| Formula | Space group | Case | Method | Computed VBM–CBM gap [eV] |
|---|---|---|---|---|
| AlInPAs | P3m1 | +0.5% biaxial strain parallel to (0001) | PBE0@PBE | 2.58 |
| SrV2C2 | P4mm | spins ferromagnetic | PBEsol | 0.00 |